[DD-PBE0 on HSE06 geometries] wurtzite GaN (P6₃mc), B_{Ga}–B_{Ga} center, charge +1, spin 1/2, about C1 symmetry, nucleus: Ga with 4 N at 1.94 to 2.00 Å, 3.26 Å from the atom with the most spin (remark: the isotropic part lacks core polarization): isotropic hyperfine parameter a(⁶⁹Ga) = -9.29 MHz, dipolar hyperfine coupling T(⁶⁹Ga) (A∥ = A_iso + 2T) = 0.65 MHz
[DD-PBE0 on HSE06 geometries] beta-Ga₂O₃, point defect N_{O}, charge +2, spin 1/2, on the O site with 3 Ga at a mean 1.91 Å, about C1 symmetry, nucleus: Ga with 5 O at 1.92 to 2.09 Å and 1 N at 2.10 Å, 2.1 Å from the atom with the most spin (remark: the isotropic part lacks core polarization): isotropic hyperfine parameter a(⁶⁹Ga) = -55.1 MHz, dipolar hyperfine coupling T(⁶⁹Ga) (A∥ = A_iso + 2T) = 1.89 MHz
[DD-PBE0 on HSE06 geometries] zincblende GaAs (F4̄3m), N_{As}–v_{As} center, charge 0, spin 1/2, about C1 symmetry, nucleus: Ga with 4 As at 2.45 to 2.46 Å, 4.08 Å from the atom with the most spin (remark: this charge is never the stable one; the isotropic part lacks core polarization): isotropic hyperfine parameter a(⁶⁹Ga) = 77.4 MHz, dipolar hyperfine coupling T(⁶⁹Ga) (A∥ = A_iso + 2T) = 4.80 MHz
[r²SCAN on HSE06 geometries] InGaZnO₄ (P2/m), point defect v_{In}, Ga and Zn ordered in rows, charge -2, spin 1/2, on the In site with 6 O at a mean 2.19 Å, about Cs symmetry, nucleus: Ga with 5 O at 1.86 to 2.21 Å, 4.62 Å from the atom with the most spin, mean of 2 alike (remark: the isotropic part lacks core polarization; in a test radical the isotropic part was over 25% off the all-electron value): isotropic hyperfine parameter a(⁶⁹Ga) = -7.55 MHz, dipolar hyperfine coupling T(⁶⁹Ga) (A∥ = A_iso + 2T) = 0.36 MHz